When Ba2Pd4Bi3As [I4mm, No. 107] is calculated with DFT (PBEsol) (remark: doubtful: the cell and its end members may not have kept one structure), the energy of mixing from BaPd2As2 and BaPd2Bi2 in the P4/mmm structure is 18.33 meV/atom.